Computed values

We ran PBE on RuNbN2 (space group No. 156) (at 6 gigapascals) and found that its lattice constant a is 3.254 Å, its c-axis lattice parameter is 5.354 Å, its crystal density is 7.506 g/cc and its average nearest-neighbor distance is 1.975 Å.
When MnCoPtNi (space group No. 47) (+1.5% (001) biaxial strain) is calculated with PET-OMat-S (machine-learned potential), the volume per atom is 13 Å³/atom.
We ran PBEsol on ordered Ge0.75Si0.25O2 (space group No. 148) (-3% (10-10) biaxial strain) and found that its E_strained − E_unstrained is 29.72 meV atom⁻¹ and its mean in-plane stress σ∥ (positive = tensile) is -19.80 GPa.
We ran revPBE on an ultrathin sheet of MoSeTe (εyy = +1.5%, other strain components zero, y in-plane and ⊥ shortest lattice vector) (remark: doubtful) and found that its valence band maximum below the vacuum level is 5.4 eV.
We ran GFN1-xTB (tight binding) on ordered BiTe0.5Se0.5 (space group No. 156) and found that its volume per atom is 29 Å³/atom.
When cubic NaTaO3 is calculated with vdW-DF-C09, the calculated minimum direct band gap is 2.979 eV. Measurements on NaTaO3 (perovskite, Pnma) find a band gap of 4.0 eV (powder, solid-state synthesis at 850 °C).
When Pt3Ga (space group No. 221) (keeping the Fe3Ga lattice) is calculated with PBE, the density of states within about 0.2 eV of the Fermi energy is 0.403 states/eV per atom and the mean carrier speed at the Fermi energy is 4.914 10⁵ m/s.
We ran vdW-DF-C09 on cubic BaTiO3 (space group Pm-3m) (+1% uniaxial strain along [110]) and found that its orientationally averaged effective hole mass (harmonic average) is 1.108 m₀, its E_strained − E_unstrained is 1.208 meV atom⁻¹ and its uniaxial stress σ (positive in tension) is 3.067 GPa.